Simulation summary

## cubic BaTaSbO6 (space group No. 216), at the lattice parameters of SrTaSbO6
DFT (PBEsol) results
average electron effective mass: 0.37 mₑ

## trigonal Sn2ZrS3Se3 (space group No. 156)
PBE+D3(BJ) results
average electron effective mass: 0.51 mₑ

## monoclinic Ca4CSI2 (space group No. 12)
DFT (PBE) results
average electron effective mass: 0.54 mₑ

## cubic Sn2CoTaO6 (space group No. 225)
WC results
remark: doubtful
average electron effective mass: 0.57 mₑ